First-principles data

α-cristobalite SiO2(101) with 4.9 single silanols per nm², etch step (*O)2SiF2 + SF4(g) → (*O)SiF3 + *OSF3 (SF4 breaking the Si-O back bond; once the site has reacted with 1 HF), 1.63 nm² cell by HSE06-D3(BJ)//r²SCAN+rVV10 with a ωB97M-V cluster correction (remark: r2SCAN+rVV10 missed its lab check on barriers) → E_a (from the adsorbed state) 1.18 eV, barrier height relative to the separated reactants 0.72 eV, reverse barrier height 0.25 eV, overall activation barrier ΔE‡ (largest uphill difference between any state and a subsequent one) 1.18 eV
Si(001)-2×1, otherwise covered with H, at −3.0% in-plane strain, reaction Cl* + H* → HCl(g) (recombinative desorption) with one atom from each of two neighbouring top atoms that aren't dimerised (SiH-Cl and SiH-H), 2.22 nm² cell by ωB97M-V//r²SCAN+rVV10 with a CCSD(T) cluster correction (remark: r2SCAN+rVV10 missed its lab check on barriers; a lower path may exist) → E_a 2.28 eV, activation energy of the reverse reaction starting from the adsorbed products 1.58 eV